Simulation summary

Task: estimate the DFT-PBEsol result for the neutral bismuth vacancy in CrBiF₆ in R3̄ (32-atom cell).
Answer: average outward relaxation of the first-neighbor shell around the defect 0.168 Å and maximum change in position of a host atom 0.176 Å

Q: What does DFT-r2SCAN give for neutral antisite gallium on the phosphorus sublattice (site 2 of 6) in Ga₇P₆Sb in R3m (42-atom cell)?
A: The average outward relaxation of the first-neighbor shell around the defect is 0.036 Å and the maximum change in position of a host atom is 0.057 Å.